First-principles data

compound & space group & case & method & cleaving energy [J m-2] \\
\hline
InPtF6 & C2/m, monoclinic & 2D sheet, 1 layer & r2SCAN+rVV10 & 0.3 \\
MnTi2Te6 & C2/m, monoclinic & 2D sheet, 2 layers & r2SCAN+rVV10 & 0.4 \\